Simulation summary

| Crystal | Space group | Method | Mean atomic volume [Å³ per atom] |
|---|---|---|---|
| TaLaSr2O6 | No. 148 | SevenNet-l3i5+D3(BJ) (machine-learned potential) | 15.3 |